Simulation summary

formula, space group, case, method, remark, result
gaseous Bi(OMe), -, name: methoxobismuth, B2GP-PLYP-D3(BJ)//ωB97X-D3(BJ), not checked against measurements, IE_v 7.57 eV; adiabatic ionisation potential (AIP) 7.52 eV; electron affinity (vertical) 1.04 eV; AEA 1.22 eV; first VDE of the corresponding monoanion 1.21 eV
LaPd2Sb2, P4/nmm, r2SCAN structure, r²SCAN with spin–orbit coupling + Boltzmann transport with a constant mean free path, the same calculation in r2SCAN missed its lab check, 1/(e·abs(mean RH)) at 295 K 2.48 ×10²² cm⁻³; Hall mobility at 295 K divided by the mean free path in nm 1.15 cm²/(V s)